According to PW91, SrAg4Bi2 [#166] has an electronic DOS in a window of about ±0.2 eV centered on the Fermi energy of 0.169 states/eV per atom.
At the r2SCAN+rVV10 level, Co2ZnC [#225] shows an electronic DOS in a window of about ±0.2 eV centered on the Fermi energy of 0.609 states/eV per atom and a ⟨v_F⟩ of 1.716 10⁵ m/s.